Simulation summary

We ran DFT (r2SCAN) on rhombohedral LaAgO$_2$ [R$\bar{3}$m] and found that its density is 5.95 g/cm³, its energy above competing phases is 23 meV/atom and its cohesive energy is 5.49 eV/atom. We ran rev-vdW-DF2 on trigonal Ac$_2$BiI$_2$ [P$\bar{3}$m1] and found that its density is 7.03 g/cm³, its energy above competing phases is 10 meV/atom and its states at Fermi level is 0.37 per eV per atom. We ran DFT-PBEsol on orthorhombic Tb$_2$TiN$_2$S$_2$ [Cmce] and found that its density is 6.94 g/cm³. We ran r2SCAN+rVV10 on CsGaS$_2$-mC16 and found that its density is 3.67 g/cm³, its energy above competing phases is 26 meV/atom and its cohesive energy is 3.75 eV/atom. When rhombohedral TiTaMoB$_6$ [R3m] is calculated with DFT (r2SCAN), the density is 8.19 g/cm³, the energy above competing phases is 67 meV/atom, the cohesive energy is 6.84 eV/atom and the states at Fermi level is 0.38 per eV per atom. We ran DFT (r2SCAN) on trigonal Al$_3$SiCN$_3$ [P3m1] and found that its density is 3.26 g/cm³ and its cohesive energy is 5.96 eV/atom. We ran DFT (r2SCAN) on hexagonal LaThAl$_6$ [P$\bar{6}$m2] and found that its density is 5.11 g/cm³, its energy above competing phases is -6 meV/atom, its cohesive energy is 4.40 eV/atom and its states at Fermi level is 0.17 per eV per atom. When tetragonal ThW$_2$O$_8$ [I$\bar{4}$] is calculated with rev-vdW-DF2, the density is 7.55 g/cm³ and the energy above competing phases is 56 meV/atom. When MgMo2O7 [P21/c] is calculated with DFT (r2SCAN), the density is 3.44 g/cm³, the energy above competing phases is 6 meV/atom and the cohesive energy is 5.60 eV/atom. We ran DFT (r2SCAN) on tetragonal HfGeTe [P4/nmm] and found that its density is 9.77 g/cm³, its energy above competing phases is 32 meV/atom, its cohesive energy is 4.90 eV/atom and its states at Fermi level is 0.13 per eV per atom. Experimentally, it has a density of 9.88 g/cm³ (tetragonal, X-ray density). We ran DFT (r2SCAN) on CaOs2B2 [Fddd] and found that its density is 9.99 g/cm³, its energy above competing phases is 50 meV/atom, its cohesive energy is 6.40 eV/atom and its states at Fermi level is 0.52 per eV per atom. We ran DFT (r2SCAN) on anti-Ruddlesden–Popper Ca$_4$As$_2$O and found that its density is 3.42 g/cm³.